the reaction SiFI* → SiF* + I* on Ni-terminated δ-Ni2Si(100) (axes b < a < c) | RPBE//rev-vdW-DF2 (remark: an adsorbate has partly split; the saddle is mainly another motion than the bond's breaking) | activation energy (E$_a$) relative to the adsorbed reactant state: 0.27 eV